Cd1 Pb3 Se2 Te2 (space group R3m, #160); PBEsol; theoretical smallest direct gap 0.554 eV
LaGaWO6 (space group P312); revTPSS; theoretical smallest direct gap 2.977 eV